Compound & System & Method & Remark & Result \\
\hline
ring opening of adsorbed cyclo[CH(O)CHCHCHCH] to CHCHCHCHCHO* on Co(0001) & - & RPBE//rev-vdW-DF2 & - & energy barrier for the surface reaction from the adsorbed initial state 0.52 eV \\
wurtzite ZnO with Li on 4.17% of the cation sites and Y on 4.17% of the cation sites & stress-free, one quasi-random Zn44Li2Y2O48 cell, single domain & DFT-LDA & the same calculation in r2SCAN+rVV10 missed its lab check & piezoelectric coefficient d33 17.4 pm/V; piezoelectric coefficient d31 -8.3 pm/V; piezoelectric coefficient d15 -14.7 pm/V; d33,f piezo coefficient of a clamped thin film (c-axis direction) 7.68 pm/V \\